compound, symmetry, case, functional, remark, result
NiBi₃(010) slab, #62, 4.1 Å film, r2SCAN, -, density of electronic states g(E) within roughly 0.2 eV on either side of the Fermi level 0.479 states/eV per atom
Ir₂ZnGa(110) slab, #123, 12.7 Å film, HSE06, doubtful, density of electronic states g(E) within roughly 0.2 eV on either side of the Fermi level 0.324 states/eV per atom
WSeTe, #12, -, r2SCAN+rVV10, -, density of electronic states g(E) within roughly 0.2 eV on either side of the Fermi level 0.227 states/eV per atom
Tb2Mo3Si4, P21/c, "(010) surface, 10.2 Å film", PBEsol, -, density of electronic states g(E) within roughly 0.2 eV on either side of the Fermi level 2.016 states/eV per atom; spin polarization near EF -71.55 %; maximum site-projected spin moment 5.985 μB